Sc3In2GaN6 (space group P3m1, No. 156) by r²SCAN+D3(BJ) => effective mass of electrons 0.22 m_0
Tl2SnPbBr6 (space group R3) by PBEsol => effective mass of electrons 0.56 m_0
MgSnS3 (space group R-3, No. 148) by r²SCAN+SOC => effective mass of electrons 0.67 m_0
NaAlS2 (space group R3m) by PBEsol => effective mass of electrons 0.45 m_0